Simulation summary

Task: estimate the DFT (r2SCAN) result for the V_Cu⁰ defect in fcc Cu (calculated in a cell of 27 atoms).
Answer: mean outward shift of the defect site's first shell of neighbours -0.024 Å and largest shift of a host atom 0.024 Å

Task: estimate the DFT (PBE) result for the V_Rb⁰ defect in RbLaS₂ [R3̄m] ((0001)-oriented, in-plane biaxial strain of -2%, supercell size 28 atoms).
Answer: mean outward shift of the defect site's first shell of neighbours 0.056 Å and largest shift of a host atom 0.101 Å